Calculated properties

PBEsol run on AlGaInN₃ in Cm, #8, (001) in-plane biaxial strain of +3% finished: longest center-to-vertex distance in the N coordination polyhedron = 2.179 Å, lattice strain perpendicular to the (001) planes = -2.597 %
r2SCAN run on GeSn2N4 in P21/m, +3% uniaxial strain along [001] finished: longest center-to-vertex distance in the N coordination polyhedron = 2.072 Å, mean strain normal to the load axis = -1.031 %
PBEsol run on ordered Ge₀.₅Si₂.₅N₄ in Pm, #6, uniaxial [001] strain of +2.4% finished: longest center-to-vertex distance in the N coordination polyhedron = 1.839 Å, mean strain normal to the load axis = -0.678 %
PBEsol run on AlB3N3P in Cm, +3% biaxial strain in the (001) plane finished: longest center-to-vertex distance in the N coordination polyhedron = 1.607 Å, lattice strain perpendicular to the (001) planes = -1.244 %
PBEsol run on Sc4AlN5 in Immm, +1.6% biaxial strain in the (010) plane finished: longest center-to-vertex distance in the N coordination polyhedron = 2.280 Å, lattice strain perpendicular to the (010) planes = -0.903 %
PBE run on Cr₂Nb₃N₅ in C2/m, #12, (100) in-plane biaxial strain of +2.4% finished: longest center-to-vertex distance in the N coordination polyhedron = 2.258 Å, lattice strain perpendicular to the (100) planes = -1.911 %
PBE run on VNbN₂ in Pmm2, #25 finished: longest center-to-vertex distance in the N coordination polyhedron = 2.189 Å
PBEsol run on In3GaN4 in Pm, +2% biaxial strain in the (010) plane finished: longest center-to-vertex distance in the N coordination polyhedron = 2.208 Å, lattice strain perpendicular to the (010) planes = -1.564 %
PBE run on WMoN2 in Pmm2, +1% biaxial strain in the (001) plane finished: longest center-to-vertex distance in the N coordination polyhedron = 2.240 Å, lattice strain perpendicular to the (001) planes = -0.642 %
PBEsol run on GaScY₆N₈ in P2/m, #10, (001) in-plane biaxial strain of +2.4% finished: longest center-to-vertex distance in the N coordination polyhedron = 2.480 Å, lattice strain perpendicular to the (001) planes = -1.278 %
PBEsol run on B₃NP₂ in Imm2, #44 finished: longest center-to-vertex distance in the N coordination polyhedron = 1.726 Å
PBEsol run on Ga₂In₂N₃As in Pmm2, #25, (100) in-plane biaxial strain of +1.5% finished: longest center-to-vertex distance in the N coordination polyhedron = 2.190 Å, lattice strain perpendicular to the (100) planes = -1.326 %
PBE run on ordered Ge₁.₅Si₁.₅N₄ in Cc, #9, (100) in-plane biaxial strain of +2% finished: longest center-to-vertex distance in the N coordination polyhedron = 1.902 Å, lattice strain perpendicular to the (100) planes = -1.280 %
PBE run on Al₂InN₃ in Cm, #8, (010) in-plane biaxial strain of -1.2% finished: longest center-to-vertex distance in the N coordination polyhedron = 2.173 Å, lattice strain perpendicular to the (010) planes = 0.861 %
PBE run on YGaAlN3 in Cm, -1.5% uniaxial strain along [001] finished: longest center-to-vertex distance in the N coordination polyhedron = 2.013 Å, mean strain normal to the load axis = 0.428 %
PBE run on Sn2GeSi3N8 in Pm, -1% biaxial strain in the (010) plane finished: longest center-to-vertex distance in the N coordination polyhedron = 2.065 Å, lattice strain perpendicular to the (010) planes = 0.369 %
PBEsol run on WMoN3F3 in Cm, +2.4% biaxial strain in the (100) plane finished: longest center-to-vertex distance in the N coordination polyhedron = 1.853 Å, lattice strain perpendicular to the (100) planes = -0.405 %
PBEsol run on Al₃GaIn₂N₆ in Cm, #8, (001) in-plane biaxial strain of +1.5% finished: longest center-to-vertex distance in the N coordination polyhedron = 2.171 Å, lattice strain perpendicular to the (001) planes = -1.256 %
PBE run on CrVW₂N₄ in Pmm2, #25, uniaxial [100] strain of +1% finished: longest center-to-vertex distance in the N coordination polyhedron = 2.158 Å, mean strain normal to the load axis = -0.235 %
LDA run on Nb₈C₅N in Cmmm, #65, (010) in-plane biaxial strain of -1% finished: longest center-to-vertex distance in the N coordination polyhedron = 2.160 Å, lattice strain perpendicular to the (010) planes = 0.570 %
PBEsol run on AlSc₃YN₅ in Cm, #8, (010) in-plane biaxial strain of +1% (remark: doubtful) finished: longest center-to-vertex distance in the N coordination polyhedron = 2.486 Å
r2SCAN run on Sc2InAl3N6 in Cm, -4.5% biaxial strain in the (001) plane finished: longest center-to-vertex distance in the N coordination polyhedron = 2.910 Å, lattice strain perpendicular to the (001) planes = 8.047 %
r2SCAN run on Ge₂N₂O in Cmc2₁, #36, uniaxial [001] strain of -1% finished: longest center-to-vertex distance in the N coordination polyhedron = 1.832 Å, mean strain normal to the load axis = 0.112 %
LDA run on wurtzite-derived MgGeN₂ finished: longest center-to-vertex distance in the N coordination polyhedron = 2.086 Å
PBEsol run on In3Ga3NAs5 in Pm, -0.8% uniaxial strain along [001] finished: longest center-to-vertex distance in the N coordination polyhedron = 2.301 Å, mean strain normal to the load axis = 0.180 %
PBEsol run on Sc4AlGaN6 in C2/m, +2.4% biaxial strain in the (001) plane finished: longest center-to-vertex distance in the N coordination polyhedron = 2.349 Å, lattice strain perpendicular to the (001) planes = -1.038 %
PBEsol run on γ-TaNO, uniaxial [001] strain of +1.6% finished: longest center-to-vertex distance in the N coordination polyhedron = 2.219 Å, mean strain normal to the load axis = -0.509 %
PBE run on AlGaIn₂N₄ in Cm, #8, uniaxial [100] strain of +1.5% finished: longest center-to-vertex distance in the N coordination polyhedron = 2.200 Å, mean strain normal to the load axis = -0.398 %